DFT results

formula; symmetry; system; theory; cell volume per atom [A^3/atom]
Pd2Nb; Immm; P = 4 GPa; TM; 15